Computed values

DD-PBE0 on HSE06 geometries gives the Sc-W pair (Sc_Hf–W_Hf) in monoclinic HfO₂ (P2₁/c) (charge +2, spin 1/2, about C1 symmetry, nucleus: Sc with 7 O at 2.09 to 2.30 Å, part of the defect, 2.18 Å from the atom with the most spin) a spin-up minus spin-down electron count in the atom's Voronoi cell of -0.007 electrons.
r2SCAN molecular dynamics gives one impact of a neutral 25 eV Ar atom on reconstructed variant of F-bearing amorphous Al₂O₃ (incident normally, aim point 0.1 Å from the uppermost atom, F, path passing F 1.3 Å above the top at 0.07 Å and Al at the top at 0.98 Å, slab at 0 K) (remark: one trajectory, not a mean; a learned potential made the glass) a highest recoil energy among the slab's fluorine atoms of 15.52 eV.
r2SCAN+rVV10 gives one NO molecule on free-standing graphene with a six-atom hole (one ring) whose 6 rim atoms each carry one H (chemisorbed) (remark: bonds of the sheet break open; the molecule pulls one of the sheet's atoms from its place; one such state, which may not be the lowest) a closest O(molecule)···C(sheet) contact of 1.47 Å, an intramolecular N-O bond length of 1.407 Å, a largest atomic shift in the 2D host lattice of 1.39 Å and a total magnetic moment of 1 μB.
HSE06 (partly with r2SCAN force constants) + T-matrix gives a vanadium atom occupying a Zn lattice site in GaInO₄Zn (R3m) (ordered structure, +3 charge state) (remark: not checked against measurements; the defect's scattering is probably a little low; a charged defect's resonance can depend on the cell's size; the real, disordered material conducts heat much less well) a ν_res, lowest resonant scattering frequency of phonons, sharp or broad, from phase shifts of 2.1 THz.
r2SCAN meta-GGA gives an ordered substitutional alloy with Ga occupying 1/16 of the Ru sites in Ru (P6₃/mmc) (cell formula Ru₁₅Ga, SG P6̄m2, charge 0, tensile axis [0001], other σij = 0) (remark: run without spin, though a magnetic state lies lower at the highest stress) an energy relative to the unstrained structure at 15% tensile strain of 287.0 meV atom⁻¹ and an energy relative to the unstrained structure at 17.5% tensile strain of 346.9 meV atom⁻¹.
ωB97X-D3(BJ) predicts that the gas-phase proton-transfer reaction MoO(NH₂)₃Cl + NH₃ → MoO(NH₂)₄ + HCl has a length of the newly formed Mo–N bond in the first product of 1.96 Å, a Mayer bond order between the newly bonded Mo and N atoms in the first product of 1.10, a charge on Mo in the first product from Hirshfeld population analysis of 0.91 e, a r(H–Cl) for the bond formed in the second product of 1.28 Å and a Mayer bond order of the new H-Cl bond in the second product of 0.99.
r2SCAN molecular dynamics predicts that one impact of a neutral 15 eV Ar atom on amorphous SiO2 with 4.1 Si-CH3 per nm² (incident along the normal, aimed at a point 0.1 Å from the middle of the widest gap between the top atoms, on a line that passes 1.83 Å from O 1.7 Å below the top and 1.53 Å from O 2.5 Å below the top, slab at 0 K) (remark: not checked against measurements; the total energy wasn't well conserved; one trajectory, not a mean; a learned potential made the glass) has a kinetic energy of the scattered Ar of 1.32 eV and a ratio of outgoing to incoming kinetic energy for scattered argon of 8.8 %.
DFT (PBEsol) predicts that Ga-doped antipolar orthorhombic Pbca ZrO₂ with 6.25% Ga on the cation sites and 1.56% charge-compensating O vacancies on the O sites (-3% biaxial strain relative to the polar phase's (001) plane, lowest-energy orientation for this phase, one Zr₃₀Ga₂O₆₃ SQS cell) (remark: not checked against measurements) has a shortest pseudocubic lattice parameter of 4.890 Å, a length of the middle pseudocubic axis of 5.090 Å and a long-axis lattice parameter of the pseudocubic cell of 5.275 Å.
DFT (PBEsol) gives Ba-doped antipolar orthorhombic Pbca Hf₀.₅Zr₀.₅O₂ with 3.12% Ba on the cation sites and 1.56% charge-compensating O vacancies on the O sites (0% biaxial strain relative to the polar phase's (111) plane, lowest-energy orientation for this phase, one Zr₁₆Hf₁₅BaO₆₃ SQS cell) (remark: not checked against measurements) an energy above the polar Pca2_1 film of -13.6 meV per formula unit.
r2SCAN-D4/SMD//B3LYP-D4 with no outer waters and a literature proton hydration energy predicts that the aqueous half-reaction [WOF5(OH)]²⁻ + e⁻ ⇌ [WOF5(OH)]³⁻ (remark: the same calculation in ωB97M-V/SMD missed its lab check; the method's mean absolute error on like measurements is 0.26 V) has a standard reduction potential vs. SHE of -2.32 V.
harmonic transition-state theory on rev-vdW-DF2 gives the reaction Ni(CH2CHCH2)2* → Ni(CH2CHCH2)* + CH2CHCH2* on Si-terminated NiSi2(111) precovered with 7.8 Cl per nm² (1.15 nm² cell) (remark: this method missed its lab check on clean surfaces' barriers; it may split as it lands; the surface itself rearranges; the layer rearranges into a higher form than its reference, and a lower one may exist; may be too fast, as any rise to the separated fragments isn't counted) a decadic logarithm of the forward rate coefficient in s⁻¹ at 200 °C of -0.1, a decadic logarithm of the forward rate coefficient in s⁻¹ at 300 °C of 1.9 and a decadic logarithm of the forward rate coefficient in s⁻¹ at 400 °C of 3.3.
PBEsol on HSE06 geometries predicts that a complex of a P atom occupying a Si lattice site and a vanadium atom occupying a Si lattice site in 4H-CSi (4H polytype, charge +1, spin 1/2, on the quasi-cubic site of Si and the quasi-cubic site of Si, about C1 symmetry, nucleus: V with 4 C at 1.95 to 2.00 Å, part of the defect and with the most spin) has a spin-up minus spin-down electron count in the atom's Voronoi cell of 0.900 electrons.
DD-PBE0 predicts that the O-site N dopant in amorphous InGaZnO (In/Ga/Zn = 2/3/1) (site average) (remark: a learned potential made the glass; not checked against measurements, and a related check on crystals missed; a single hole may be bound too weakly) has an effective two-electron correlation energy (U_eff) of -0.30 eV.
RPBE//rev-vdW-DF2 predicts that the reaction Ir(cod)(Cp)* → Ir(cyclo[CCHCHCHCH])(cod)* + H* on Ir(211) precovered with 7.7 O per nm² (1.82 nm² cell, cod: 1,5-cyclooctadiene) (remark: the barrier may be too low, as DFT didn't follow the whole path; any barrier to entering the layer is left out) has an apparent activation energy relative to the gas-phase reactant of 0.77 eV.
r2SCAN+rVV10 on r2SCAN geometries gives an excess Ni atom in non-crystalline La₂O₃ (net charge +2, Fermi energy at midgap, cell average over ground-state sites) (remark: not checked against measurements; a learned potential made the glass; the glass settled further in some cells) a solution energy referenced to bulk Ni of 0.52 eV and an incorporation energy relative to an isolated Ni atom of -4.32 eV.
rev-vdW-DF2 gives the band of the wag of NH2 bonded to Ge (mixed with the Ge-N stretch of NH2 bonded to Ge; one mode per cell) at the reacting site after the step NH3(g) → NH2* + H* (at neighbouring atoms of two dimers in one row (bare Ge and bare Ge)) on Si(001)-2×1 surface without adsorbates (cell area 2.4 nm²) (remark: the product may have lower forms) a harm. freq. of 658 cm-1.
DFT (PBEsol) gives a 5-atom Zn cluster on monolayer MoS2 (unreacted with the surface) (remark: the same calculation in r2SCAN+rVV10 missed its lab check; a larger cell may hold a lower, longer shape) an energy difference between heaped or upright and flat-lying structures (former minus latter) of 0.14 eV.
PBEsol on r2SCAN geometries predicts that Ge migration by the interstitial mechanism in TiB2 (P6/mmm) (remark: not checked against measurements) has a migration barrier within the (001) plane of 3.65 eV, an upper bound on the migration barrier for three-dimensional diffusion of 3.85 eV, an E_int − E_min, with E_int for the true interstitial and E_min for the lowest-energy form, on a host site of 2.91 eV and a direct interstitial hopping barrier (no intermediate substitutional configuration) of 0.74 eV.
HSE06 on r2SCAN geometries gives an O atom (of a hydroxyl; neighbours Zn at 1.95 Å (which has 4 O), Zn at 2.00 Å (4 O); H at 0.983 Å; 0.98 Å from the defect) at interstitial H (charge +1; as a hydroxyl; nearest metals Zn at 2.4 Å, Zn at 2.6 Å, Zn at 3.1 Å, Ga at 3.1 Å and Zn at 3.1 Å) in gallium zinc oxide (amorphous, 1 Ga per 5 Zn) (remark: such values missed their lab check; a learned potential made the glass) a ¹⁷O C_Q of 6.96 MHz and a ηQ of 0.55.
harmonic transition-state theory on r2SCAN+rVV10//rev-vdW-DF2 gives the reaction Rh(acac)(cod)* → Rh(acac)* + cod* on Rh(211) precovered with 4.5 Si per nm² (1.78 nm² cell, acac: acetylacetonate, cod: 1,5-cyclooctadiene) (remark: the same calculation in rev-vdW-DF2 missed its lab check on clean surfaces' barriers; DFT didn't follow the whole path; the slab's lower magnetic state isn't used; may be too fast, as any rise to the separated fragments isn't counted) a decadic logarithm of the forward rate coefficient in s⁻¹ at 200 °C of 1.6, a decadic logarithm of the forward rate coefficient in s⁻¹ at 300 °C of 3.8, a decadic logarithm of the forward rate coefficient in s⁻¹ at 400 °C of 5.4 and a log10 of the fraction of gas-phase collisions with the surface that lead to reaction at 300 °C of 0.0.
rev-vdW-DF2 gives the reaction Al(C2H5)3* + ZrF4* → Al(C2H5)3F* + ZrF3* on Al-terminated D023-ZrAl3(110) (remark: this method puts whole depositions too far uphill) a reaction energy relative to isolated adsorbed species, without coadsorbate interactions of 0.77 eV.
r2SCAN meta-GGA predicts that the Σ5 (310) symmetric tilt grain boundary about the [001] axis in L12 Al₃Sc, with Zn substituting for Al (solute coverage 0.95 atoms/nm²) has a minimum Zn–Al separation of 2.61 Å, a minimum Zn–Sc separation of 3.01 Å and an additional expansion perpendicular to the boundary plane vs. the clean boundary of -0.02 Å.
r2SCAN+rVV10 predicts that one HCl molecule in amorphous phase of TiSi₂O₆ (remark: not checked against measurements; a learned potential made the glass; for the intact gas, which may also react with the glass; in some cells counted from a lower form of the glass) has an energy barrier for permeation from the gas phase to the highest saddle point on the most favourable path through the glass, median across 5 simulation cells of 1.37 eV, a ZPVE-corrected permeation energy barrier (top of the easiest percolation path through the glass, free gas taken as zero, median over 5 cells) of 1.44 eV, an energy barrier for diffusion along the easiest path through the glass (highest point minus lowest-energy site, median of 5 supercells) of 1.82 eV and a migration energy Em including zero-point energy (highest point of the easiest path across the glass, relative to the most stable site, 5-cell median) of 1.84 eV.
r2SCAN+rVV10 with HSE06 band edges predicts that a Co atom occupying an As lattice site in monoclinic As₂Se₃ (4e site, ⟨d(Se)⟩ = 2.42 Å over 3 neighbours, μ_Co − μ_Co(elemental) = 0 eV, μ_As − μ_As(elemental) = 0 eV) (remark: not checked against measurements) has an E_f(q = +1, EF = E_VBM) of 0.70 eV, an E_f(q = 0, EF = E_VBM) of 0.93 eV, an E_f(q = -1, EF = E_VBM) of 1.63 eV, an E_f(q = -2, EF = E_VBM) of 3.72 eV, an E_f(q = -3, EF = E_VBM) of 5.80 eV and a formation energy ΔEf with the Fermi level at the center of the bandgap of 0.63 eV.